DFT results

| Crystal | Space group | Case | Functional | Remark | Result |
|---|---|---|---|---|---|
| Sr4Hf3O10 | I4/mmm, no. 139 | +1% (110) biaxial strain | DFT (r2SCAN) | - | cell length a 4.105 Å; lattice parameter c 29.39 Å; calculated density 7.014 g/cc; average nearest-neighbor distance 2.201 Å; min. Hf–1NN distance 2.053 Å; longest Hf bond length in the first coordination shell 2.095 Å |
| BiSb5Te9 | P3m1, no. 156 | - | r2SCAN+D3(BJ) | - | c13 18.51 GPa; c33 33.53 GPa; c44 21.23 GPa; Poisson's ratio νH in the Hill approximation 0.230 |
| SrPdO3 | P63/mmc | - | DFT (r2SCAN) | - | me* 0.99 m_e |
| ordered Mg0.25Hg0.25Zn0.25Cd0.25S | Cm, no. 8 | - | PET-OMAD-S (machine-learned potential) | - | formation energy per atom -0.76 eV/atom |
| KClF6 | R-3m, no. 166 | - | vdW-DF3-opt1 | doubtful: it includes the strain energy of another functional's geometry | formation energy per atom -1.38 eV/atom |
| MnNiGe | P63/mmc, no. 194 | up-up-down-down magnetic structure | DFT-PBEsol | - | net magnetic moment μ 0.00 μB per atom |
| TaSn3S2Se6 | P3m1, no. 156 | - | N12 | doubtful: it includes the strain energy of another functional's geometry | formation energy per atom -0.41 eV/atom |
| Ca2Cr2N3 | C2/m, no. 12 | - | PBEsol+DMFT | - | maximum dynamically screened moment of a d shell in the paramagnetic state 0.436 μ_B; highest instantaneous on-site magnetic moment of the d electrons 1.992 μ_B; ratio of the quasiparticle effective mass to the band mass 1.405 |
| Mn4HgO5 | I4/m, no. 87 | magnetic ordering: ferromagnetic | mBEEF | - | net magnetic moment μ 1.93 μB per atom |
| In2ZrCl6 | P-31m, no. 162 | under 6 GPa | rev-vdW-DF2 | - | volume 24.8 Å³/atom |
| ordered NaAl0.25Ga0.75O2 | P1, no. 1 | keeping the Cu4AlGa3O8 lattice | G0W0+BSE | - | RI at 589 nm (incl. excitons) 1.683 |
| IrAu5 | Cmmm, no. 65 | - | SevenNet-0 (machine-learned potential) | - | volume 17.4 Å³/atom |
| GdCo2Ge2 | I4/mmm | +4.5% shear strain between [001] and [100] | DFT (r2SCAN) | doubtful | computed band gap 0.00 eV |
| SnS2O8 | C2/m, no. 12 | under 3 GPa | hybrid DFT (HSE06) | - | computed band gap 4.82 eV |
| ordered NiGe0.5Si0.5 | P4/nmm, no. 129 | - | rSCAN | - | computed band gap 0.00 eV |
| AcMnTeO6 | P312, no. 149 | - | DFT (r2SCAN) | - | net magnetic moment μ 0.44 μB per atom |
| Ba3Ga4Ge2 | C2/m, no. 12 | - | r2SCAN+D3(BJ) | - | D(E) averaged from about 0.2 eV below to about 0.2 eV above EF 0.387 states/eV per atom |
| Co2Pt2Cu | Imm2, no. 44 | - | EAM (force field) | - | Hill shear modulus 53.99 GPa; polycrystalline Young's modulus (Hill) 148.2 GPa; Poisson's ratio νH in the Hill approximation 0.373; aggregate compressional wave velocity VP 4.203 km/s; transverse sound velocity vt of the polycrystalline aggregate 1.893 km/s; θD from the mean sound velocity 273.2 K |
| Hg2Zn5S7 | I-4m2, no. 119 | - | DD-PBE0 | - | computed band gap 1.77 eV |
| LiNGeO | R-3 | - | PBE0 | - | computed direct gap Eg,dir 3.664 eV |
| PbZnSe2 | Pmmn, no. 59 | - | r2SCAN+rVV10 | - | formation energy per atom -0.59 eV/atom |
| Ti2Fe2Ir2SnAl | P-4m2, no. 115 | uniaxial strain ∥ [110]: -3% | WC | - | D(E) averaged from about 0.2 eV below to about 0.2 eV above EF 0.317 states/eV per atom; electron spin polarization in an energy window around EF 68.76 %; maximum local spin moment 0.592 μ_B |
| Sc4NiPd2Zn | R-3m, no. 166 | - | DFT-PBEsol | without LO-TO splitting | top zone-centre optical mode 245 cm^-1 |
| HfPtS3Te | P3m1, no. 156 | uniaxial strain ∥ [0001]: +3% | HSE12s | - | photon energy at which the absorption coefficient reaches 10 μm⁻¹ 1.893 eV; 193 nm refractive index 2.767; k at 193 nm 1.739 |